Calculated properties

With r²SCAN+rVV10, we obtain for P21 HfZrO4(001) on Fm-3m ZrN(100) (remark: this method missed its lab check) a static permittivity of the film's bulk crystal along the normal of 19.9 and an electronic permittivity of the film's bulk crystal along the normal of 4.82. Calculations on a CaZrO3(100)/RuO2(100) stack with r²SCAN+rVV10 (remark: this method missed its lab check) yield a static permittivity of the film's bulk crystal along the normal of 28.4 and an electronic permittivity of the film's bulk crystal along the normal of 4.32. Calculations on a tetragonal ZrO2(100) (distorted by relaxation)/CoSi2(110) stack, which rearranged with r²SCAN+rVV10 (remark: this method missed its lab check) yield a static permittivity of the film's bulk crystal along the normal of 65.0 and an electronic permittivity of the film's bulk crystal along the normal of 5.29. Calculations on P21/c HfO2(11-1) on I4/mmm WSi2(001) with r²SCAN+rVV10 (remark: this method missed its lab check) yield a static permittivity of the film's bulk crystal along the normal of 16.7 and an electronic permittivity of the film's bulk crystal along the normal of 4.52. With r²SCAN+rVV10, we obtain for a HfO2(001) (Pbca)/NiSi(001) stack (remark: this method missed its lab check) a static permittivity of the film's bulk crystal along the normal of 18.9 and an electronic permittivity of the film's bulk crystal along the normal of 4.77. Calculations on a hexagonal BN(0001)/graphene stack with r²SCAN+rVV10 (remark: this method missed its lab check) yield a static permittivity of the film's bulk crystal along the normal of 3.34 and an electronic permittivity of the film's bulk crystal along the normal of 2.77. With r²SCAN+rVV10, we obtain for a MgF2(100)/Nb(100) stack (remark: this method missed its lab check) a static permittivity of the film's bulk crystal along the normal of 5.29 and an electronic permittivity of the film's bulk crystal along the normal of 1.96. Calculations on an AlGaN2(100)/tetragonal MoO2(101) stack with r²SCAN+rVV10 (remark: this method missed its lab check) yield a static permittivity of the film's bulk crystal along the normal of 8.63 and an electronic permittivity of the film's bulk crystal along the normal of 4.74.